With r²SCAN, we obtain for the F_{i}–B_{C} pair in 4H-carborundum (4H polytype, charge +1, Cs symmetry, atom: the defect's B, with 1 F and 3 Si as neighbours) an on-site force constant along the stiffest axis (all other atoms fixed) of 27.7 eV/Å², an on-site force constant along the intermediate principal axis (all other atoms fixed) of 24.7 eV/Å² and an on-site IFC (softest axis, other atoms fixed) of 12.0 eV/Å².